Within r2SCAN with HSE06 band edges, antisite germanium on the zirconium sublattice (GeZr) in ZrGe₂O₆ (space group C2/c, #15) is found to have a number of unpaired electrons per defect of charge +1 of 1, a number of unpaired electrons per defect of charge 0 of 0.00 and a number of unpaired electrons per defect of charge -2 of 0.00.

Copper-site manganese (MnCu) in Sr₂CuGaO₃S (space group P4/nmm, #129) was studied in r2SCAN with HSE06 band edges (remark: further charges may be stable), where its number of unpaired electrons per defect of charge +1 equals 5.

Within r2SCAN+rVV10 with HSE06 band edges, the magnesium vacancy (VMg) in ordered MgTe₀.₅Se₀.₅ (space group P3m1, #156) (at (0, 0, 0), Wyckoff 1a) is found to have a number of unpaired electrons per defect of charge -1 of 1 and a number of unpaired electrons per defect of charge -2 of 0.00.

Within r2SCAN+rVV10 with HSE06 band edges, oxygen-site nitrogen (NO) in SI₂O₆ (iodosyl sulfate) (space group C2/c, #15) (Wyck. 8f, x/a = 0.22, y/b = 0.49, z/c = 0.14) is found to have a number of unpaired electrons per defect of charge +1 of 0.00, a number of unpaired electrons per defect of charge 0 of 1 and a number of unpaired electrons per defect of charge -1 of 0.00.

The magnesium vacancy (VMg) in AgMg₂AlSe₄ (space group I4̄2m, #121) was studied in r2SCAN+rVV10 with HSE06 band edges (remark: further charges may be stable), where its number of unpaired electrons per defect of charge +2 equals 0.00, its number of unpaired electrons per defect of charge 0 equals 2, its number of unpaired electrons per defect of charge -1 equals 1 and its number of unpaired electrons per defect of charge -2 equals 0.00.

Within r2SCAN with HSE06 band edges, antisite silicon on the aluminum sublattice (SiAl) in low carnegieite (NaAlSiO₄) (at (0.03, 0.94, 0.75), Wyckoff 4a) (remark: further charges may be stable) is found to have a number of unpaired electrons per defect of charge +1 of 0.00 and a number of unpaired electrons per defect of charge 0 of 1.

Gallium-site silicon (SiGa) in AgMg₂GaTe₄ (space group I4̄2m, #121) was studied in r2SCAN+rVV10 with HSE06 band edges, where its number of unpaired electrons per defect of charge +1 equals 0.00, its number of unpaired electrons per defect of charge 0 equals 1 and its number of unpaired electrons per defect of charge -1 equals 0.00.

Re on Mo's site in 3R-MoSeS (space group R3m) was studied in r2SCAN+rVV10 with HSE06 band edges, where its number of unpaired electrons per defect of charge +1 equals 0.00 and its number of unpaired electrons per defect of charge 0 equals 1.

Within r2SCAN with HSE06 band edges, the zinc vacancy (VZn) in ZnBeSi₂N₄ (space group I4̄, #82) is found to have a number of unpaired electrons per defect of charge +1 of 1, a number of unpaired electrons per defect of charge 0 of 2, a number of unpaired electrons per defect of charge -1 of 1 and a number of unpaired electrons per defect of charge -2 of 0.00.

A Th antisite on the Ba site in BaThBr6 (space group Pmma) was studied in r2SCAN+rVV10 with HSE06 band edges (remark: further charges may be stable), where its number of unpaired electrons per defect of charge +2 equals 0.00 and its number of unpaired electrons per defect of charge +1 equals 1.

Pd vacancy in Rb2Pd3Se4 (space group Fddd) (site 8a at 0.12 0.12 0.12) was studied in r2SCAN+rVV10 with HSE06 band edges, where its number of unpaired electrons per defect of charge +1 equals 1, its number of unpaired electrons per defect of charge -1 equals 1 and its number of unpaired electrons per defect of charge -2 equals 0.00.

Within r2SCAN with HSE06 band edges, oxygen-site chlorine (ClO) in T-yttrium tantalate (space group I4₁/a, #88) (remark: further charges may be stable) is found to have a number of unpaired electrons per defect of charge +1 of 0.00 and a number of unpaired electrons per defect of charge 0 of 1.

Oxygen-site nitrogen (NO) in Ga(IO₃)₃ (gallium iodate) (space group P6₃, #173) (6c (0.13, 0.55, 0.79)) was studied in r2SCAN with HSE06 band edges (remark: further charges may be stable), where its number of unpaired electrons per defect of charge +3 equals 0.00, its number of unpaired electrons per defect of charge +2 equals 1, its number of unpaired electrons per defect of charge 0 equals 1 and its number of unpaired electrons per defect of charge -1 equals 0.00.

Aluminum-site iron (FeAl) in Ca₃AlN₃ (space group P2₁/c, #14) was studied in r2SCAN with HSE06 band edges, where its number of unpaired electrons per defect of charge +3 equals 2, its number of unpaired electrons per defect of charge +1 equals 4, its number of unpaired electrons per defect of charge 0 equals 5, its number of unpaired electrons per defect of charge -1 equals 4 and its number of unpaired electrons per defect of charge -2 equals 3.

N on O's site in Sr3ZnPtO6 (space group R-3c) was studied in r2SCAN with HSE06 band edges, where its number of unpaired electrons per defect of charge +1 equals 2, its number of unpaired electrons per defect of charge 0 equals 1 and its number of unpaired electrons per defect of charge -1 equals 0.00.

Sulfur-site oxygen (OS) in Li₄P₂S₆ (lithium hexathiohypodiphosphate) (space group P3̄m1, #164) (6i position, fractional coordinates 0.11, 0.89, 0.74) was studied in r2SCAN with HSE06 band edges (remark: further charges may be stable), where its number of unpaired electrons per defect of charge +1 equals 1 and its number of unpaired electrons per defect of charge 0 equals 0.00.

Within r2SCAN with HSE06 band edges, the nitrogen self-interstitial (Nᵢ) in La(CN₂)Cl (space group P2₁/m, #11) (remark: further charges may be stable) is found to have a number of unpaired electrons per defect of charge +3 of 0.00, a number of unpaired electrons per defect of charge +2 of 1, a number of unpaired electrons per defect of charge 0 of 1, a number of unpaired electrons per defect of charge -1 of 0.00 and a number of unpaired electrons per defect of charge -3 of 0.00.

Fluorine-site oxygen (OF) in YIrF₆ (space group R3̄, #148) was studied in r2SCAN with HSE06 band edges (remark: further charges may be stable), where its number of unpaired electrons per defect of charge 0 equals 1 and its number of unpaired electrons per defect of charge -1 equals 0.00.

Antisite antimony on the aluminum sublattice (SbAl) in ordered Ga₀.₈Al₀.₂Sb (space group R3m, #160) was studied in r2SCAN+rVV10 with HSE06 band edges (remark: further charges may be stable), where its number of unpaired electrons per defect of charge +2 equals 0.00, its number of unpaired electrons per defect of charge +1 equals 1 and its number of unpaired electrons per defect of charge 0 equals 0.00.

Within r2SCAN with HSE06 band edges, yttrium-site calcium (CaY) in YF₃ (yttrium fluoride) (space group P3̄c1, #165) (remark: further charges may be stable) is found to have a number of unpaired electrons per defect of charge 0 of 1 and a number of unpaired electrons per defect of charge -1 of 0.00.

Niobium-site tungsten (WNb) in ordered LiTa₀.₁₂₅Nb₀.₈₇₅O₃ (space group R3, #146) (Wyck. 9b, frac. coords. 0.17 0.83 0.11) was studied in r2SCAN with HSE06 band edges (remark: further charges may be stable), where its number of unpaired electrons per defect of charge +1 equals 0.00, its number of unpaired electrons per defect of charge 0 equals 1 and its number of unpaired electrons per defect of charge -1 equals 0.00.

Antisite zinc on the gallium sublattice (ZnGa) in AgZnGaS₃ (space group Cm, #8) was studied in r2SCAN with HSE06 band edges (remark: further charges may be stable), where its number of unpaired electrons per defect of charge 0 equals 1 and its number of unpaired electrons per defect of charge -1 equals 0.00.

Interstitial Al in Al4GeO8 (space group C2/m) was studied in r2SCAN with HSE06 band edges, where its number of unpaired electrons per defect of charge +3 equals 0.00, its number of unpaired electrons per defect of charge +1 equals 0.00, its number of unpaired electrons per defect of charge 0 equals 1 and its number of unpaired electrons per defect of charge -1 equals 0.00.

Phosphorus-site oxygen (OP) in Ca₅Al₂P₆ (space group Pbam, #55) (Wyckoff position 4h (0.16, 0.1, 0.5)) was studied in r2SCAN with HSE06 band edges, where its number of unpaired electrons per defect of charge +1 equals 0.00, its number of unpaired electrons per defect of charge 0 equals 1 and its number of unpaired electrons per defect of charge -1 equals 0.00.

Within r2SCAN with HSE06 band edges, aluminum-site magnesium (MgAl) in ZnAl₁₀O₁₆ (space group R3m, #160) (at (0, 0, 0.62), Wyckoff 3a) (remark: further charges may be stable) is found to have a number of unpaired electrons per defect of charge 0 of 1 and a number of unpaired electrons per defect of charge -1 of 0.00.

Within r2SCAN with HSE06 band edges, the oxygen self-interstitial (Oᵢ) in sillimanite (Al₂SiO₅) (space group Pnma, #62) is found to have a number of unpaired electrons per defect of charge +2 of 0.00, a number of unpaired electrons per defect of charge +1 of 1, a number of unpaired electrons per defect of charge 0 of 0.00, a number of unpaired electrons per defect of charge -1 of 1 and a number of unpaired electrons per defect of charge -2 of 0.00.

The aluminum vacancy (VAl) in ordered AgIn₀.₅Al₀.₅O₂ (space group P3̄m1, #164) was studied in r2SCAN with HSE06 band edges (remark: further charges may be stable), where its number of unpaired electrons per defect of charge +1 equals 0.00, its number of unpaired electrons per defect of charge -1 equals 0.00, its number of unpaired electrons per defect of charge -2 equals 1 and its number of unpaired electrons per defect of charge -3 equals 0.00.

Interstitial copper (Cuᵢ) in Au₂O(SeO₃)₂ (space group Pba2, #32) was studied in r2SCAN+rVV10 with HSE06 band edges (remark: further charges may be stable), where its number of unpaired electrons per defect of charge +2 equals 1, its number of unpaired electrons per defect of charge +1 equals 0.00 and its number of unpaired electrons per defect of charge 0 equals 1.

Antisite zinc on the tantalum sublattice (ZnTa) in trirutile zinc tantalate was studied in r2SCAN with HSE06 band edges, where its number of unpaired electrons per defect of charge 0 equals 1, its number of unpaired electrons per defect of charge -1 equals 0.00 and its number of unpaired electrons per defect of charge -3 equals 0.00.

Molybdenum-site niobium (NbMo) in Y₂Mo₃O₁₂ (yttrium molybdate) (space group P4̄2₁m, #113) (site multiplicity 4, Wyckoff letter e, coordinates 0.21 0.71 0.64) was studied in r2SCAN with HSE06 band edges, where its number of unpaired electrons per defect of charge +2 equals 1, its number of unpaired electrons per defect of charge +1 equals 0.00, its number of unpaired electrons per defect of charge 0 equals 1 and its number of unpaired electrons per defect of charge -1 equals 0.00.

The bismuth self-interstitial (Biᵢ) in Al₂BiSb (space group I4̄2d, #122) was studied in r2SCAN+rVV10 with HSE06 band edges (remark: further charges may be stable), where its number of unpaired electrons per defect of charge +3 equals 0.00, its number of unpaired electrons per defect of charge +2 equals 1, its number of unpaired electrons per defect of charge +1 equals 0.00, its number of unpaired electrons per defect of charge 0 equals 1 and its number of unpaired electrons per defect of charge -1 equals 0.00.

The oxygen self-interstitial (Oᵢ) in Sn(IO₃)₄ (tin(IV) iodate) (space group P1̄, #2) was studied in r2SCAN+rVV10 with HSE06 band edges, where its number of unpaired electrons per defect of charge +3 equals 1, its number of unpaired electrons per defect of charge +2 equals 0.00, its number of unpaired electrons per defect of charge +1 equals 1, its number of unpaired electrons per defect of charge 0 equals 0.00 and its number of unpaired electrons per defect of charge -2 equals 0.00.